Calculated properties

formula	space group	system	method	result
orthorhombic CoFeB	Ima2, #46	ε_biax = +1.5% in the (001) plane	MACE-MPA-0 (machine-learned potential)	ΔE vs. the undeformed cell 5.784 meV per atom; average in-plane normal stress (+ tensile, − compressive) 6.876 GPa
Ba2HfPbO6	P4/mmm	+1.5% biaxial strain in the (001) plane, other dimensions held	HSE06@PBE	computed minimum vertical band gap 2.031 eV